PBE+D3 gives Al3InP4 (P-43m) (+0.5% biaxial strain in the (001) plane) a reciprocal of the direction-averaged inverse hole effective mass of 0.350 m_0, an energy relative to the unstrained structure of 0.381 meV atom⁻¹ and an average in-plane stress (tensile positive) of 0.563 GPa.
PW91+SOC predicts that rock-salt RbBr (No. 225) (at 3 GPa) has a reciprocal of the direction-averaged inverse hole effective mass of 1.113 m_0.
TPSS gives Si4SSe7 (No. 5) a reciprocal of the direction-averaged inverse hole effective mass of 1.042 m_0.
r2SCAN+D3(BJ) predicts that CsKTeCl6 (F-43m) (+1.5% biaxial strain in the (111) plane) has a reciprocal of the direction-averaged inverse hole effective mass of 2.411 m_0.
GLLB-SC gives K6ZnTe4 (No. 186) (+2% (0001) biaxial strain) a reciprocal of the direction-averaged inverse hole effective mass of 1.046 m_0.
GGA-PBEsol gives InGa4As5 (I-4) (remark: doubtful: the gap is so narrow that the bands may be inverted) a reciprocal of the direction-averaged inverse hole effective mass of 0.042 m_0.
GGA-PBEsol predicts that NaLiNb2O6 (No. 146) has a reciprocal of the direction-averaged inverse hole effective mass of 2.545 m_0.
GGA-PBEsol gives Pb2HfTiO6 (No. 38) a reciprocal of the direction-averaged inverse hole effective mass of 0.540 m_0.
GGA-PBEsol predicts that Sr3HfZr2O9 (No. 123) (uniaxially strained by +2% along [001]) has a reciprocal of the direction-averaged inverse hole effective mass of 1.283 m_0, an energy relative to the unstrained structure of 5.077 meV atom⁻¹ and a σ_uniaxial (tensile > 0) of 5.877 GPa.
LAK gives HfPdS4 (No. 10) a reciprocal of the direction-averaged inverse hole effective mass of 0.651 m_0.
mBJ predicts that LiLaTi2O6 (No. 121) (at 3 GPa) has a reciprocal of the direction-averaged inverse hole effective mass of 2.751 m_0.
DFT-LDA gives Pb3SSeTe (No. 156) (remark: doubtful) a reciprocal of the direction-averaged inverse hole effective mass of 0.124 m_0.
GGA-PBE gives CsRbCd2F6 (No. 225) (uniaxially strained by -1% along [111]) (remark: doubtful) a reciprocal of the direction-averaged inverse hole effective mass of 1.012 m_0.
r2SCAN+rVV10 gives YCuF2Cl2 (No. 99) (remark: doubtful) a reciprocal of the direction-averaged inverse hole effective mass of 1.186 m_0.
AM05 predicts that Sc3Ga2AlN6 (No. 8) has a reciprocal of the direction-averaged inverse hole effective mass of 0.810 m_0.
AM05 predicts that Li2TaNbO6 (No. 146) (+2.4% biaxial strain parallel to (0001), zero out-of-plane strain) has a reciprocal of the direction-averaged inverse hole effective mass of 2.169 m_0, an energy relative to the unstrained structure of 9.066 meV atom⁻¹ and an average in-plane stress (tensile positive) of 5.267 GPa.
r²SCAN predicts that LuSc4N5 (No. 87) (remark: doubtful: the gap is so narrow that the bands may be inverted) has a reciprocal of the direction-averaged inverse hole effective mass of 0.348 m_0.
r2SCAN+D3(BJ) predicts that NbOCl3 (No. 136) (at 3 GPa) has a reciprocal of the direction-averaged inverse hole effective mass of 1.327 m_0.
PBE+D3(BJ) gives AgInBr2I2 (No. 10) (remark: doubtful) a reciprocal of the direction-averaged inverse hole effective mass of 0.921 m_0.
PBE+D3(BJ) predicts that Mo4S3Se2Te3 (No. 6) (+3% (001) biaxial strain) has a reciprocal of the direction-averaged inverse hole effective mass of 0.911 m_0, an energy relative to the unstrained structure of 21.04 meV atom⁻¹ and an average in-plane stress (tensile positive) of 5.431 GPa.
GGA-PBEsol gives beta-GaAlO3 a reciprocal of the direction-averaged inverse hole effective mass of 4.030 m_0.
r²SCAN gives YTaO4 (No. 115) (remark: doubtful) a reciprocal of the direction-averaged inverse hole effective mass of 1.335 m_0.
GLLB-SC predicts that PbTiO3 (Amm2) (on the lattice of BaTiO3) has a reciprocal of the direction-averaged inverse hole effective mass of 0.616 m_0.
DFT-LDA gives Al3SbAs2 (No. 156) (-3% (0001) biaxial strain) a reciprocal of the direction-averaged inverse hole effective mass of 0.245 m_0, an energy relative to the unstrained structure of 21.21 meV atom⁻¹ and an average in-plane stress (tensile positive) of -4.878 GPa.